Computed values

[DFT (PBEsol)] Cd4Bi6O13 in Amm2 (remark: without LO-TO splitting): highest phonon wavenumber at q = 0 (without LO–TO splitting) = 646 cm^-1
[BEEF-vdW] Au2AgIn2Sn in P-4m2, #115: mean atomic volume = 25.2 Å3/atom